## CuSbSe₃Sn (space group P2₁/m)
HSE results
calculated largest energy gap near the Fermi level: 0.817 eV
calculated energy gap between occupied and unoccupied states: 0.817 eV